DFT results

a-Zr0.4Cu0.35Al0.15Ni0.1 / r²SCAN (remark: a learned potential made the glass; this method failed its lab check) / total thermal conductivity (100 K): 1.78 W/(m K) / total thermal conductivity (150 K): 2.51 W/(m K) / total thermal conductivity (200 K): 3.21 W/(m K) / total thermal conductivity (250 K): 3.90 W/(m K) / total thermal conductivity (400 K): 6.00 W/(m K) / total thermal conductivity (500 K): 7.41 W/(m K)
a-Mo0.44Zn0.18Al0.12B0.26 / r²SCAN (remark: a learned potential made the glass; this method failed its lab check) / total thermal conductivity (100 K): 1.80 W/(m K) / total thermal conductivity (150 K): 2.54 W/(m K) / total thermal conductivity (200 K): 3.23 W/(m K) / total thermal conductivity (250 K): 3.90 W/(m K) / total thermal conductivity (400 K): 5.86 W/(m K) / total thermal conductivity (500 K): 7.17 W/(m K)
a-W0.57Nb0.12B0.31 / r²SCAN (remark: a learned potential made the glass; this method failed its lab check) / total thermal conductivity (100 K): 1.85 W/(m K) / total thermal conductivity (150 K): 2.64 W/(m K) / total thermal conductivity (200 K): 3.41 W/(m K) / total thermal conductivity (250 K): 4.17 W/(m K) / total thermal conductivity (400 K): 6.44 W/(m K) / total thermal conductivity (500 K): 7.96 W/(m K)
amorphous Zr67Y33 / r²SCAN (remark: a learned potential made the glass; some cells are partly ordered; this method failed its lab check) / total thermal conductivity (100 K): 1.75 W/(m K) / total thermal conductivity (150 K): 2.44 W/(m K) / total thermal conductivity (200 K): 3.11 W/(m K) / total thermal conductivity (250 K): 3.78 W/(m K) / total thermal conductivity (400 K): 5.80 W/(m K) / total thermal conductivity (500 K): 7.18 W/(m K)
amorphous Ni54Pt28Al18 / r²SCAN (remark: a learned potential made the glass; some cells are partly ordered; this method failed its lab check) / total thermal conductivity (600 K): 16.7 W/(m K)
a-Zr0.62Ti0.12Si0.26 / r²SCAN (remark: a learned potential made the glass; this method failed its lab check) / total thermal conductivity (600 K): 8.47 W/(m K)
amorphous N28Ti28Mg23Cu21 / r²SCAN (remark: a learned potential made the glass; the alloy has partly unmixed; some cells are partly ordered; this method failed its lab check) / total thermal conductivity (600 K): 6.74 W/(m K)
non-crystalline Ni0.62Mo0.15N0.23 / r²SCAN (remark: a learned potential made the glass; this method failed its lab check) / total thermal conductivity (100 K): 2.08 W/(m K) / total thermal conductivity (150 K): 2.98 W/(m K) / total thermal conductivity (200 K): 3.81 W/(m K) / total thermal conductivity (250 K): 4.62 W/(m K) / total thermal conductivity (400 K): 7.03 W/(m K) / total thermal conductivity (500 K): 8.67 W/(m K)
a-Al-La (10 at.% La, balance Al) / r²SCAN (remark: a learned potential made the glass; this method failed its lab check) / total thermal conductivity (600 K): 25.6 W/(m K)
non-crystalline Ti0.42Zr0.22N0.36 / r²SCAN (remark: a learned potential made the glass; this method failed its lab check) / total thermal conductivity (600 K): 6.69 W/(m K)